r2SCAN ΔSCF on r2SCAN+rVV10 geometries predicts that a surface N atom (bonded to 5 Ti, and to Si of the adsorbate; 0.3 Å above the adsorbate-free surface's top heavy atom) beside intact adsorbed SiMe2Cl2 on bare TiN(100) (coverage 0.86 per nm²) (remark: its lab check passed, but had no case like this; partly dissociated, with a bond stretched by over 18%; at best metastable, as a reacted form is lower) has a N 1s binding energy (referenced to the Fermi level, calibrated to one measured line) of 397.57 eV, a N 1s BE shift from the substrate signal of 0.35 eV, an initial-state part of BE(N 1s) − BE(substrate N 1s) of 0.04 eV and a final-state relaxation term in BE(N 1s) − BE(substrate N 1s) of 0.31 eV. HSE06 ΔSCF on r2SCAN+rVV10 geometries gives a surface N atom (bonded to 2 Si, and to Si of the adsorbate; 0.2 Å below the adsorbate-free surface's top heavy atom) beside reacted SiH3(NiPr2) (split into C6H14NSi (on N and Si), H (on Si) and 2 × H (on N)) on bare β-Si3N4(0001) (coverage 0.67 per nm²) (remark: its lab check passed, but had no case like this; the surface is metastable, as it has a lower form; other products may be lower) a N 1s core ionization energy (relative to the vacuum level of the surface with no adsorbate, calibrated using one experimental peak) of 402.82 eV and a N 1s BE shift from the substrate signal of 0.16 eV. PBEsol ΔSCF on r2SCAN+rVV10 geometries predicts that an N atom (in C7H11NZr; bonded to 2 C and Zr; accepting an H bond from O) of the adsorbed product of the step O-H* + O-Zr(C5H5)(NMe2)2* → (O)2Zr(C5H5)(NMe2)* + HNMe2 (earlier: ZrCp(NMe2)3 binds at O-H and loses NMe2 as HNMe2) on hydroxylated (0001) surface of hexagonal La2O3 with 10.0 OH groups per nm² (coverage 0.83 per nm²) (remark: its lab check passed, but had no case like this; one of several forms of this termination; the surface is metastable, as it has a lower form; the product may have lower forms; a little less sure, as it converged slowly) has a N 1s core ionization energy (relative to the vacuum level of the surface with no adsorbate, calibrated using one experimental peak) of 401.13 eV. PBEsol ΔSCF on r2SCAN+rVV10 geometries gives an N atom (in C6H18N3Ta; bonded to 2 C and Ta; one of 3 alike) of the adsorbed product of the step O-H* + O-Ta(NMe2)4* → (O)2Ta(NMe2)3* + HNMe2 (earlier: Ta(NMe2)5 binds at O-H and loses NMe2 as HNMe2) on amorphous SiO2 bearing 4.1 OH groups per square nanometer (coverage 0.69 per nm²) (remark: its lab check passed, but had no case like this; one small patch, and a learned potential made the glass; the surface is metastable, as it has a lower form; the product may have lower forms) a N 1s core ionization energy (relative to the vacuum level of the surface with no adsorbate, calibrated using one experimental peak) of 403.86 eV. HSE06 ΔSCF on r2SCAN+rVV10 geometries gives an N atom (bonded to 2 C and Zr, and to Hf of the surface; N-C 1.46 to 1.47 Å, N-Zr 2.30 Å, N-surface Hf 2.30 Å) of intact adsorbed ZrCp(NMe2)3 on clean (-111) face of HfO2 in the monoclinic phase (coverage 0.76 per nm²) (remark: its lab check passed, but had no case like this) a N 1s core ionization energy (relative to the vacuum level of the surface with no adsorbate, calibrated using one experimental peak) of 402.97 eV. PBEsol ΔSCF on r2SCAN+rVV10 geometries gives an N atom (in C6H18AlN3; bonded to 2 C and Al, and to Si of the surface) of reacted Al(NMe2)3 (turned into C6H18AlClN3 (with Cl from the slab, on Si)) on Si(100)-(2×1):Cl with Cl–Si–Si–Cl dimers (coverage 0.85 per nm²) (remark: its lab check passed, but had no case like this; other products may be lower) a N 1s core ionization energy (relative to the vacuum level of the surface with no adsorbate, calibrated using one experimental peak) of 404.66 eV. PBEsol ΔSCF on r2SCAN+rVV10 geometries predicts that an N atom (bonded to 3 H, and to Co of the surface) of intact adsorbed NH3 on bare Co(0001) (coverage 1.19 per nm²) has a N 1s binding energy (referenced to the Fermi level, calibrated to one measured line) of 399.93 eV. PBEsol ΔSCF on r2SCAN+rVV10 geometries gives an N atom (bonded to 2 C and Mo, and to Mo of the surface; one of 2 alike) of intact adsorbed Mo(NtBu)2(NMe2)2 on pristine Mo(110) (coverage 0.65 per nm²) (remark: its lab check passed, but had no case like this; at best metastable, as a reacted form is lower) a N 1s binding energy (referenced to the Fermi level, calibrated to one measured line) of 398.73 eV. HSE06 ΔSCF on r2SCAN+rVV10 geometries predicts that an N atom (in C6H18N3Sn; bonded to 2 C and Sn, and to In of the surface; one of 2 alike) of reacted Sn(NMe2)4 (split into C6H18N3Sn (on In) and C2H6N (on P)) on bare InP(110) (coverage 0.68 per nm²) (remark: its lab check passed, but had no case like this; other products may be lower) has a N 1s core ionization energy (relative to the vacuum level of the surface with no adsorbate, calibrated using one experimental peak) of 402.97 eV. PBEsol ΔSCF on r2SCAN+rVV10 geometries predicts that an N atom (bonded to 2 C and Sb) of intact adsorbed Sb(NMe2)3 on pristine Cu(111) (coverage 1.14 per nm²) (remark: its lab check passed, but had no case like this) has a N 1s binding energy (referenced to the Fermi level, calibrated to one measured line) of 397.71 eV. HSE06 ΔSCF on r2SCAN+rVV10 geometries gives an N atom (in C2H6N; bonded to 2 C, and to Ga of the surface) of reacted SiH(NMe2)3 (split into C4H12N2Si (on Ga and O), H (on Ga) and C2H6N (on Ga)) on pristine β-Ga2O3(010) (coverage 0.73 per nm²) (remark: its lab check passed, but had no case like this; the surface is metastable, as it has a lower form; other products may be lower) a N 1s core ionization energy (relative to the vacuum level of the surface with no adsorbate, calibrated using one experimental peak) of 403.57 eV. r2SCAN ΔSCF on r2SCAN+rVV10 geometries predicts that a surface N atom (bonded to 2 H and Al, and to Al of the adsorbate; donating 2 H bonds to N; level with the adsorbate-free surface's top heavy atom) beside the adsorbed product of the step N-AlMe2* + N2H4 → N-AlMe(NHNH2)* + CH4 (earlier: AlMe3 monomer binds at N-H and loses Me as CH4) on AlN(10-10), with one NH2 on each top Al and one H on each top N (coverage 1.08 per nm²) (remark: its lab check passed, but had no case like this; the product may have lower forms) has a N 1s core ionization energy (relative to the vacuum level of the surface with no adsorbate, calibrated using one experimental peak) of 402.69 eV, a N 1s BE shift from the substrate signal of 1.83 eV, an initial-state part of BE(N 1s) − BE(substrate N 1s) of 0.76 eV and a final-state relaxation term in BE(N 1s) − BE(substrate N 1s) of 1.07 eV. RPBE ΔSCF on r2SCAN+rVV10 geometries predicts that an N atom (in H3N2; bonded to 2 H and N, and to W of the surface) of the adsorbed product of the step N2H4 → NHNH2* + H* (N2H4 dissociates at a bond to H) on pristine W(110) (coverage 0.88 per nm²) (remark: its lab check passed, but had no case like this; the product may have lower forms) has a N 1s binding energy (referenced to the Fermi level, calibrated to one measured line) of 400.62 eV. HSE06 ΔSCF on r2SCAN+rVV10 geometries gives an N atom (in C12H29N3Ta; bonded to C and Ta) of the adsorbed product of the step O-H* + Ta(NtBu)(NEt2)3 → O-Ta(NtBu)(NEt2)2* + HNEt2 on (0001)-oriented α-Al2O3 with its surface hydroxylated to 15.3 bridging OH per nm² (coverage 0.73 per nm²) (remark: its lab check passed, but had no case like this; the product may have lower forms) a N 1s core ionization energy (relative to the vacuum level of the surface with no adsorbate, calibrated using one experimental peak) of 400.37 eV. r2SCAN ΔSCF on r2SCAN+rVV10 geometries gives an N atom (in NH2; bonded to 2 H, and to Si of the surface) of reacted NH (turned into NH2 (with H from the slab, on Si)) on H/Si0.5Ge0.5(100)-(2×1) with two H per dimer, one on each atom (coverage 0.82 per nm²) (remark: one random arrangement of the alloy; other products may be lower) a N 1s core ionization energy (relative to the vacuum level of the surface with no adsorbate, calibrated using one experimental peak) of 403.07 eV. r2SCAN ΔSCF on r2SCAN+rVV10 geometries predicts that an N atom (bonded to 2 C and Zr) of intact adsorbed ZrCp(NMe2)3 on hydroxylated monoclinic ZrO2(-111), with 4.5 bridging OH per nm² (coverage 0.75 per nm²) (remark: its lab check passed, but had no case like this; partly dissociated, with a bond stretched by over 18%; a bond of the surface opens) has a N 1s core ionization energy (relative to the vacuum level of the surface with no adsorbate, calibrated using one experimental peak) of 401.90 eV. r2SCAN ΔSCF on r2SCAN+rVV10 geometries predicts that an N atom (in C2H6N; bonded to 2 C, and to 2 Zn of the surface) of the adsorbed product of the step Sn(NMe2)4 → Sn(NMe2)3* + NMe2* on pristine wurtzite ZnO(10-10) (coverage 0.75 per nm²) (remark: its lab check passed, but had no case like this; the product may have lower forms) has a N 1s core ionization energy (relative to the vacuum level of the surface with no adsorbate, calibrated using one experimental peak) of 403.00 eV. HSE06 ΔSCF on r2SCAN+rVV10 geometries gives a surface N atom (bonded to 3 Ga, and to Al of the adsorbate; 0.1 Å above the adsorbate-free surface's top heavy atom) beside intact adsorbed AlMe2(OiPr) on bare, unpassivated (10-10) GaN (coverage 1.01 per nm²) (remark: its lab check passed, but had no case like this; at best metastable, as a reacted form is lower) a N 1s core ionization energy (relative to the vacuum level of the surface with no adsorbate, calibrated using one experimental peak) of 401.95 eV and a N 1s BE shift from the substrate signal of 0.16 eV. LAK ΔSCF on r2SCAN geometries gives an N atom (bonded to 6 Ti at 2.13 to 2.17 Å; 3.0 Å from the defect's centre; 3.5 Å into the electrode from the electrode's outer plane that the polarization points away from) at an N vacancy (3.5 Å into the electrode from the electrode's outer plane that the polarization points towards) in a stack of orthorhombic Hf0.5Zr0.5O2 between TiN(111) electrodes with 5.6 more O per nm² (remark: atoms' shifts narrowly missed their lab check; one small model of the interface; the oxide has a head-to-head domain wall) a N 1s BE (vs. EF, calibrated to one measured line) of 396.94 eV and a N 1s binding energy shift with respect to the average peak position within the electrode without the defect of 0.04 eV. PBEsol ΔSCF on r2SCAN+rVV10 geometries gives a surface N atom (bonded to 4 Ta, and to Hf of the adsorbate; 0.2 Å above the adsorbate-free surface's top heavy atom) beside intact adsorbed Hf(NEtMe)4 on structurally distorted (100)-oriented cubic TaN with a bare surface (coverage 0.65 per nm²) (remark: its lab check passed, but had no case like this; the thin slab distorts; the surface is metastable, as it has a lower form; the slab is probably too thin, so it may be 0.4 eV off) a N 1s binding energy (referenced to the Fermi level, calibrated to one measured line) of 398.03 eV and a N 1s BE shift from the substrate signal of -0.61 eV. r2SCAN ΔSCF on r2SCAN+rVV10 geometries predicts that an N atom (bonded to 2 C and Si) of intact adsorbed SiH3(NiPr2) on bare C54-TiSi2(001) (coverage 0.64 per nm²) (remark: its lab check passed, but had no case like this; the thin slab distorts; the surface is metastable, as it has a lower form; a bond of the surface opens) has a N 1s binding energy (referenced to the Fermi level, calibrated to one measured line) of 397.99 eV.